DFT results

compound & symmetry & system & method & remark & result \\
\hline
Ba5Si2N6 & P212121 & N on Si's site, site 4a at 0.19 0.38 0.15 & r²SCAN with HSE06 band edges & - & classical ΔEb for nonradiative electron capture at charge 0 0.32 eV \\
BaSiO3 & R-3m & barium self-interstitial (Ba(i)) & r²SCAN with HSE06 band edges & further charges may be stable & classical barrier for nonradiative hole capture in charge state 0 0.46 eV \\
Sr3Ta6Si4O26 & P-62m & Fe on Ta's site & r²SCAN with HSE06 band edges & further charges may be stable & classical ΔEb for nonradiative electron capture at charge -1 0.32 eV \\
α-P3N5 & C2/c & O on N's site, site 8f at 0.13 0.36 0.19 & r²SCAN with HSE06 band edges & - & classical barrier for nonradiative hole capture in charge state -1 0.19 eV \\
ilmenite-type LiNbO3 & R-3 & substitutional chlorine on the oxygen site (Cl(O)) & r²SCAN with HSE06 band edges & - & classical barrier for nonradiative hole capture in charge state 0 1.87 eV \\
YBiO3 & R3c & substitutional iron on the yttrium site (Fe(Y)) & r²SCAN with HSE06 band edges & further charges may be stable & classical barrier for nonradiative hole capture in charge state -1 0.42 eV \\
Bi6TeO12 & R-3 & Fe on Te's site & r²SCAN+rVV10 with HSE06 band edges & further charges may be stable & classical ΔEb for nonradiative electron capture at charge -2 0.24 eV; emission peak energy for radiative electron capture in charge state -2 0.95 eV \\
Hf2ON2 & P1 & substitutional niobium on the hafnium site (Nb(Hf)), 1a (0.51, 0.0, 0.49) & r²SCAN with HSE06 band edges & - & classical barrier for nonradiative hole capture in charge state 0 1.77 eV \\
MgSnN2 & I-42d & nitrogen self-interstitial (N(i)) & r²SCAN with HSE06 band edges & - & classical ΔEb for nonradiative electron capture at charge +2 0.17 eV \\
Zn3O(SO4)2 & P21/m & substitutional nitrogen on the oxygen site (N(O)), 2e site (0.13, 0.25, 0.01) & r²SCAN with HSE06 band edges & - & classical ΔEb for nonradiative electron capture at charge 0 1.54 eV \\